Compound & Symmetry & System & Functional & Mean atomic volume [A^3/atom] \\
\hline
rhombohedral BiIn$_2$Cu & R3m & 3 GPa & MACE-MPA-0 (machine-learned potential) & 24 \\